Task: estimate the DFT (LDA) result for wurtzite AlN ((0001) film at +3% biaxial strain) (remark: the same calculation in r2SCAN+rVV10 missed its lab check).
Answer: optical permittivity perpendicular to c 4.54 and optical permittivity along c 4.72

Task: estimate the transition-state theory on RPBE//r2SCAN+rVV10 result for the ligand transfer F* + Ga(CH3)3 → CH3* + GaF(CH3)2, which hands CH3 to a top Si atom (originally bonded to 3 O and 1 F) on α-cristobalite SiO₂(101) at a surface fluorine density of 4.9 nm⁻² (periodic surface cell, 1.63 nm² in area) (remark: r2SCAN+rVV10 missed its lab check on barriers).
Answer: log10 of the rate of crossing the barrier in s⁻¹ (from the gas at 1 Torr, per free site, 150 °C) -19.1, log10 of the rate of crossing the barrier in s⁻¹ (from the gas at 1 Torr, per free site, 250 °C) -15.6 and log10 of the rate of crossing the barrier in s⁻¹ (from the gas at 1 Torr, per free site, 350 °C) -13.1

Q: What does PBEsol on r2SCAN+rVV10 geometries give for an isolated slab with 2 metal-atom layers built from bulk P42/nmc Hf₀.₅Zr₀.₅O₂ in the (101) orientation (indexed on a 3.6 × 3.6 × 5.2 Å cell, Hf and Zr in alternate planes, in-plane lattice relaxed, with areas as cut, bare) (remark: not checked against measurements; the film left that phase as it relaxed, and what it became depends on the search)?
A: The excess energy per surface area (mean of both faces, relative to the crystal) is 0.793 J/m², the energy relative to the bulk monoclinic (P21/c) phase is 664.6 meV per cation and the magnitude of the difference between its faces' vacuum levels is 0.00 eV.

Q: What does DFT (r2SCAN) give for an In atom (bonded to 5 O; 2.63 Å from the defect) at an O vacancy (charge +2; the missing O was bonded to 1 In, 1 Ga and 2 Zn; nearest metals Zn at 1.9 Å, Ga at 2.4 Å, Zn at 2.5 Å, In at 2.6 Å and Ga at 3.4 Å) in InGaZnO₄ (amorphous) (remark: such values missed their lab check, which had only other elements; a learned potential made the glass; includes a lasting rearrangement of the glass)?
A: The quadrupole coupling C_Q of ¹¹⁵In is -380 MHz and the field-gradient asymmetry η is 0.27.

Task: estimate the ωB97M-V//ωB97X-D3(BJ) result for gaseous ZnH(vinyl) (name: hydrido(vinyl)zinc).
Answer: C 2p share of the orbital emptied by vertical ionization 81 %, H 1s share of the orbital emptied by vertical ionization 13 % and root-mean-square radius of the orbital emptied by vertical ionization 1.6 Å

Task: estimate the RPBE//rev-vdW-DF2 result for NH₂ coadsorbed with acac on Ru(0001) (acac preadsorbed at 2.5 nm⁻²) (1.59 nm² cell, acac: acetylacetonate) (remark: the same calculation in rev-vdW-DF2 missed its lab check on clean surfaces).
Answer: formation energy (against NH3(g) and H2(g)) -0.08 eV

Q: What does optB88-vdW//r2SCAN+rVV10 give for the reaction [C2F3O2]* + HfCp(NMe2)3 → NMe2* + [C2F3O2]Hf(C5H5)(NMe2)2 (HfCp(NMe2)3 = (cyclopentadienyl)tris(dimethylamido)hafnium) at a full inhibitor layer of CF3COOH (bound by CF3COOH + NH2* → C2O2F3* + NH3; 3.4 per nm²) on a-Si₃N₄ with 4.3 NH₂/nm² and 4.3 NH/nm² (1.16 nm² of surface per supercell) (remark: not checked against measurements; a higher saddle may lie on the way; its edge-sharing tetrahedra may be unusually reactive; one patch of a glass that a learned potential made; the slab has a lower form)?
A: The transition-state energy (relative to the separated reactants) is 1.94 eV and the activation barrier (from the adsorbed state) is 3.00 eV.

Task: estimate the r2SCAN-D4//ωB97X-D3(BJ) result for the ionizing collision of an electron with a free MoSF₂ molecule producing MoF₂ + S⁺ + 2e (remark: not checked against measurements).
Answer: thermochemical threshold energy at 0 K 15.22 eV

Task: estimate the r2SCAN+rVV10 result for Ni ad-cluster of 5 atoms on Mo(110) (most stable structure that is 3D or stands on the surface).
Answer: shortest Ni-Ni distance within the cluster 2.28 Å, shortest distance to a surface Mo atom 2.37 Å, net Bader charge on the cluster -1.38 e, net Hirshfeld spin moment on the cluster 1.1 μB and adhesion energy against the free cluster frozen in this shape (positive if bound) 12.54 eV

Q: What does PBEsol on r2SCAN+rVV10 geometries give for aluminum substituted on the hafnium site at the 180° domain wall on (010) in ferroelectric Pca2_1 HfO₂ (defect of charge -1 at (0, 0, 0) in paraelectric parent coordinates, one per 53 Å² of Pbca-like wall, tetragonal pattern inverted, polar layers unshifted, oxygen traversing the cation plane as the wall advances) (remark: not checked against measurements; uncorrected for its images' field, which can attract the wall)?
A: The barrier for the wall to step through the defect (easier direction) is 0.668 eV, the barrier for the wall to step through the defect (harder direction) is 0.861 eV, the highest overall climb for the wall to pass the defect (easier direction) is 1.014 eV and the highest overall climb for the wall to pass the defect (harder direction) is 1.018 eV.

Q: What does DFT (r2SCAN) give for wurtzite GaN with Sc on 66.7% of the cation sites (stress-free, one quasi-random Sc32Ga16N48 cell)?
A: The lattice constant a is 3.550 Å and the lattice constant c is 4.672 Å.

Task: estimate the DFT (r2SCAN) result for Hf₀.₅Zr₀.₅O₂:Ge (6.25 cat%) in the monoclinic P21/c phase (coherent with the (001) plane of the polar phase at -2% biaxial strain, in its own most stable orientation, one SQS supercell (Hf₁₅Zr₁₅Ge₂O₆₄)) (remark: not checked against measurements).
Answer: shortest edge of the pseudocubic cell 4.928 Å, middle edge of the pseudocubic cell 5.196 Å and longest edge of the pseudocubic cell 5.366 Å

Q: What does DFT (r2SCAN) give for polar orthorhombic (Pca21) ZrO2 with uncompensated vacancies on 4.69% of the O sites (stress-free, Zr32O61 cell, single domain, axis 1 the long one and 3 along the polarization as counted from fluorite) (remark: not checked against measurements)?
A: The piezoelectric constant e33 is -2.00 C/m², the piezoelectric constant e31 is -1.59 C/m², the piezoelectric constant e32 is -1.78 C/m², the piezoelectric constant e15 is -0.25 C/m² and the piezoelectric constant e24 is 0.70 C/m².

Q: What does HSEsol give for F on O's site next to a vacancy of Ge in rutile GeO2 (space group P42/mnm) (in its lowest form at each charge) (remark: the supercell may bias an open shell's anisotropy; not checked against measurements)?
A: The lowest principal value of the elastic dipole (positive if it expands the crystal) (charge -2, Fermi level at the valence band top) is 0.9 eV, the middle principal value of the elastic dipole (positive if it expands the crystal) (charge -2, Fermi level at the valence band top) is 9.0 eV and the highest principal value of the elastic dipole (positive if it expands the crystal) (charge -2, Fermi level at the valence band top) is 14.5 eV.

Task: estimate the r2SCAN+rVV10 result for BuSH adsorbed on Si(100)-(2×1), with one Cl on each dimer atom (coverage 0.85 per nm², intact) (remark: not checked against measurements).
Answer: adsorption energy (negative if bound) -0.36 eV

Task: estimate the PBE0-D3(BJ)//ωB97X-D3(BJ) result for CCl₂⁺ formation from gas-phase CFCl₂ (e⁻ + CFCl₂ → CCl₂⁺ + F + 2e⁻) (remark: not checked against measurements).
Answer: thermochemical threshold energy at 0 K 13.31 eV

Task: estimate the PBE0-D3(BJ)/SMD//B3LYP-D4 result for the aqueous cleavage of the Si-O bond of Si(OH)F2-OSi(OH)3 (a cluster model of SiO2) by HF2⁻ (3 further explicit waters, etchant at 1 mol/L, associative path) (remark: this method missed its lab check).
Answer: Gibbs energy of the reactant complex relative to the separated reactants (25 °C) -13.4 kJ/mol, Gibbs energy of the first transition state relative to the separated reactants (Si-F forms and H transfer, 25 °C) 8.6 kJ/mol, Gibbs energy of the first intermediate relative to the separated reactants (adduct, 25 °C) -18.9 kJ/mol, Gibbs energy of the second transition state relative to the separated reactants (Si-F forms and H transfer, 25 °C) 32.5 kJ/mol, Gibbs energy of the second intermediate relative to the separated reactants (adduct, 25 °C) 18.5 kJ/mol and Gibbs energy of the third intermediate relative to the separated reactants (adduct, 25 °C) 3.8 kJ/mol

Q: What does ωB97M-V//ωB97X-D3(BJ) give for the gas-phase reaction HfCp2Cl2 + cyclo[OSiH2OSiH2OSiH2] → Hf(OSiH2OSiH2OSiH2Cl)Cp2Cl (second reactant: a molecular model of a siloxane ring of three Si; surface modeled: silica) (remark: not checked against measurements)?
A: The activation enthalpy at 298 K (from separated reactants, singlet path) is 85.4 kJ/mol.

Q: What does r2SCAN-D4//ωB97X-D3(BJ) give for the protonolysis reaction In(CH₃)₃(g) + CH₃OH(g) → In(CH₃O)(CH₃)₂(g) + CH₄(g)?
A: The reaction enthalpy at 298 K is -78.9 kJ/mol.

Task: estimate the a collision-limit estimate on CCSD(T)//PBE0-D3(BJ) result for the gas-phase reaction BEt3 → BEt2 + Et (remark: not checked against measurements).
Answer: log10 of an upper bound on the high-pressure rate constant in s⁻¹ (200 °C) -24.9, log10 of an upper bound on the high-pressure rate constant in s⁻¹ (300 °C) -16.9 and log10 of an upper bound on the high-pressure rate constant in s⁻¹ (400 °C) -11.3

Task: estimate the r2SCAN-D4//ωB97X-D3(BJ) result for gaseous AuS (name: gold monosulfide) (remark: not checked against measurements).
Answer: vertical ionization energy 8.97 eV, adiabatic ionization energy 8.95 eV, vertical electron affinity 2.35 eV, adiabatic electron affinity 2.35 eV and anion vertical detachment energy 2.36 eV

Q: What does ωB97X-D3(BJ) give for the gas-phase reaction HfCpCl3 + SiH(OSiH3)3 → HfHCpCl2 + SiCl(OSiH3)3 (second reactant: a molecular model of a hydride; surface modeled: silica)?
A: The reaction entropy at 298 K and 1 bar is 15.9 J/(mol K) and the zero-point contribution to the reaction enthalpy is -5.7 kJ/mol.

Q: What does rev-vdW-DF2 give for adsorbed SiI on Si-terminated Mo₅Si₃(110) (remark: this method missed its lab check)?
A: The formation energy (against SiH4(g), HI(g) and H2(g)) is -1.58 eV.

Task: estimate the r2SCAN+rVV10 result for isolated Y atom on a suspended pristine 1H-MoS₂ monolayer (at the site where it adsorbs).
Answer: Bader charge of Y 1.70 e, Hirshfeld moment of Y 0.19 μB, net spin moment 1 μB, shortest Y-S distance 2.43 Å and shortest Y-Mo distance 3.46 Å

Task: estimate the rev-vdW-DF2 result for atomic Cl adsorbed on Al-terminated θ-CuAl2(001) precovered with 4.1 CH3 per nm² (slab area 1.46 × 10⁻¹⁴ cm² per cell) (remark: the surface itself rearranges).
Answer: net Bader charge on the adsorbate -0.89 e, work function change on adsorption 0.02 eV and highest harmonic wavenumber of the adsorbate 215 cm-1

Task: estimate the harmonic transition-state theory on optB88-vdW//rev-vdW-DF2 result for the reaction Sc(CH3C(CH2)CH3)I2* → ScI2* + CH3C(CH2)CH3* on Al/Sc-terminated Al3Sc(111) (remark: the same calculation in rev-vdW-DF2 missed its lab check on barriers).
Answer: log10 of the forward rate constant in s⁻¹ (200 °C) 3.8, log10 of the forward rate constant in s⁻¹ (300 °C) 5.2, log10 of the forward rate constant in s⁻¹ (400 °C) 6.1 and log10 of the backward rate constant in s⁻¹ (300 °C, per site at unit coverages) 8.7

Task: estimate the PBE0-D3(BJ)//ωB97X-D3(BJ) result for the Ga⁻ + H₂O channel in DEA to Ga(OH₂) in the gas phase (remark: not checked against measurements; an atom's spin-orbit lowering may be too small).
Answer: thermochemical threshold energy at 0 K -0.12 eV

Task: estimate the scalar-relativistic r2SCAN result for an isolated pair of neutral Ca and Xe atoms (lowest electronic state found, spin-unrestricted) (remark: spin-contaminated, so the true ground state's may differ).
Answer: net number of unpaired spins (0.3 Å apart) 2 and net number of unpaired spins (1.3 Å apart) 0.00

Q: What does PBEsol on HSE06 geometries give for interstitial H (charge +1; 3.6 Å into the amorphous SiO2 from the interface at the N face (000-1) of GaN; nearest its centre are H at 0.0 Å, O at 1.0 Å and O at 1.8 Å) in a stack of SiO₂ on polar-face GaN (remark: atoms' shifts narrowly missed their lab check; one small model of the interface)?
A: The initial-state O 1s binding-energy shift caused by the defect (one atom 2.7 Å from the defect's centre) is 0.72 eV, the initial-state O 1s binding-energy shift caused by the defect (mean over 2 atoms 2.8 Å from the defect's centre) is 0.74 eV, the initial-state O 1s binding-energy shift caused by the defect (one atom 2.9 Å from the defect's centre) is 1.03 eV, the initial-state O 1s binding-energy shift caused by the defect (one atom 3.0 Å from the defect's centre) is 0.98 eV, the initial-state O 1s binding-energy shift caused by the defect (one atom 3.2 Å from the defect's centre) is 0.73 eV and the initial-state O 1s binding-energy shift caused by the defect (one atom 3.3 Å from the defect's centre) is 0.64 eV.

Q: What does ωB97M-V/C-PCM//B3LYP-D4 with no outer waters give for the reaction [Zn(HO₂)₂(H₂O)₃] + HO₂⁻ ⇌ [Zn(HO₂)₃(H₂O)₂]⁻ + H₂O in aqueous solution (ligand, in any protonation state: peroxide) (remark: the same calculation in ωB97M-V/SMD missed its lab check)?
A: The log10 of the binding constant at 25 °C is 11.9.

Task: estimate the DFT-PBEsol result for C segregated to the Σ11 (332)[11̄0] symmetric tilt GB in face-centred cubic Cu (areal solute density 0.83 atoms/nm²) (remark: the same calculation in r2SCAN missed its lab check).
Answer: segregation energy from its most stable site in bulk Cu (negative if bound) (most stable site) -0.96 eV

Task: estimate the rev-vdW-DF2 result for a single Cs atom adsorbed on a suspended 2H-WS₂ monolayer (remark: depends on the cell's size; not checked against measurements).
Answer: binding energy of the free neutral atom to the sheet (positive if bound) 1.59 eV